Computed values

MoNi₁₂In₃ (P4/mmm)
functional: r²SCAN
Bader partial charge averaged over Mo sites: 0.79 e
Bader partial charge averaged over Ni sites: -0.20 e
Bader partial charge averaged over In sites: 0.53 e

CaLa₈Co₂ (C2/m)
functional: r²SCAN
real part of the dielectric constant at a wavelength of 633 nm: -6.1
absorptive part ε_2 of the complex permittivity for 633 nm light: 24

AgIn₂F₇ (R3̄m)
functional: r2SCAN + SOC
r²SCAN bandgap including SOC: 1.15 eV

Ba2Pd3PtGa4 (P-4m2)
functional: r²SCAN
E_form: -0.74 eV/atom

Ca₂PbHgCl₈ (P2/m)
functional: r2SCAN+rVV10
conduction-band effective mass at 10° from [101̄]: 1.1 m0
electron mass parallel to the b-axis: 2.5 m0
conduction-band effective mass at 12° from [101]: 3.7 m0

LaMgRh₂Si₂ (P3̄m1)
functional: r²SCAN
Mg quadrupolar coupling constant C_Q (absolute value): 11.4 MHz
highest-frequency Mg NQR line: 3.41 MHz
main component V_zz of the EFG tensor at Rh: 2.16 ×10²¹ V/m²
η_Q(Rh): 0.00
main component V_zz of the EFG tensor at Si: -1.15 ×10²¹ V/m²
η_Q(Si): 0.00

Ba₄CuAu₃ (Pmm2)
functional: r²SCAN
R(450 nm): 33 %
R(550 nm): 42 %
R(633 nm): 55 %
R(650 nm): 57 %

C₁₃H₉ClN₄OS (P1̄)
functional: HSE
computed bandgap energy: 3.50 eV